Simulation summary

* C (Fd-3m), -2.4% biaxial strain in the (110) plane: DFT (LDA) calculated min. direct gap 5.296 eV; vs observed: unstrained C (diamond, Fd-3m): smallest direct gap = 7.02 eV (single crystal, 295 K, type IIb, optical)
* Al<sub>2</sub>B<sub>3</sub>N<sub>4</sub>As (#44): DFT-HSE06 calculated min. direct gap 1.321 eV
* Li<sub>3</sub>LaAs<sub>2</sub> (#164): TASK calculated min. direct gap 1.751 eV
* ScAsO<sub>4</sub> (#13): DFT-HSE06 calculated min. direct gap 5.042 eV
* K<sub>6</sub>O<sub>2</sub>S (#162): DFT-PBEsol calculated min. direct gap 0.933 eV
* CuHg<sub>2</sub>GaSe<sub>4</sub> (#82), +1.5% [110]/[001] shear strain: HISS+SOC calculated min. direct gap 0.839 eV, strain energy 0.649 meV/atom, shear stress 0.558 GPa
* Al6As5Sb (C222), at 3 GPa: B3LYP calculated min. direct gap 2.377 eV
* SbInF<sub>6</sub> (#148): DFT-PBEsol calculated min. direct gap 3.430 eV
* HgCd3S2Se2 (Pmm2), on the lattice of HgMg3S2Se2: DFT-HSE06 calculated min. direct gap 1.397 eV
* Mg<sub>5</sub>Zn<sub>2</sub>O<sub>7</sub> (#139), under 5 GPa pressure: DFT-HSE06 calculated min. direct gap 5.535 eV
* K<sub>2</sub>SrSnTe<sub>4</sub> (#121), under uniaxial strain of +1.5% in the [100] direction, other dimensions fixed: DFT-r2SCAN calculated min. direct gap 1.319 eV
* Ge<sub>3</sub>Sn<sub>2</sub>Se<sub>4</sub>Te (#160): DFT-HSE06 calculated min. direct gap 0.659 eV